DFT results

crystal; case; functional; remark; Ga 2p binding energy relative to the average for gallium in the defect-free film [eV]
a-InGaZnO4 obtained at a quenching rate of 3 K ps⁻¹; "Ga atom (with a share of the trapped electrons; neighbours O at 1.90, 1.94 and 1.97 Å; nearest metal In at 2.71 Å; 1.58 Å from the defect) at an O vacancy holding one H (charge -1; as H on metal; the missing O was bonded to 1 In and 2 Ga; nearest metals Ga at 1.6 Å, In at 1.6 Å, Ga at 2.2 Å, In at 3.1 Å and Ga at 3.6 Å)"; r²SCAN ΔSCF; "not checked against measurements; a learned potential made the glass; metals trap two of the electrons, and in HSE06 such forms are almost never as stable as charge +1; without the cell's charged background, about 0.2 eV higher per unit of positive charge"; -0.45